Calculated properties

crystal & space group & system & theory & result \\
\hline
HfNbO4 & P21/m & - & DFT (PBEsol) & atomic volume 10.9 Å^3/atom \\
C2HgSe2 & Pc & - & DFT (PBEsol) & calculated density 4.867 g/cm3; mean nearest-neighbor separation 1.718 Å; a-axis length 5.016 Å; b-axis lattice constant 6.509 Å; lattice constant c 8.185 Å; interaxial angle β in the conventional cell 102.3 ° \\
As2I2SnZr & P2/m & (100) biaxial strain, ε∥ = +3%, ε⊥ = 0 & DFT-LDA & density of states within about 0.2 eV of the Fermi energy 0.617 states/eV per atom \\
MoS4W & P-6m2 & - & rev-vdW-DF2 & atomic volume 17.9 Å^3/atom \\
Si5Sn3 & P-43m & +2.4% uniaxial strain parallel to [111] & GFN1-xTB (tight binding) & energy difference ΔE with respect to the unstrained lattice -25.13 meV per atom; tension-positive uniaxial stress 1.005 GPa \\
C2SiTa & P3m1 & - & PET-MAD-S 1.6 (machine-learned potential) & minimum optical phonon frequency ω_min at the Γ point (imaginary modes negative) 86.17 cm⁻¹ \\
B3AlN2Sb2 & P3m1 & - & rSCAN & density of states within about 0.2 eV of the Fermi energy 0.178 states/eV per atom \\
Cd2InGa3O8 & R-3m & - & DFT (PBEsol) & formation enthalpy -1.68 eV/atom \\